Simulation summary

1. CaCu6O8 [Fm-3m, No. 225]: vdW-DF2 N(E) within ~0.4 eV of E_F 0.518 states/eV per atom
2. TaPd2 [Immm, No. 71]: HSE06 N(E) within ~0.4 eV of E_F 0.452 states/eV per atom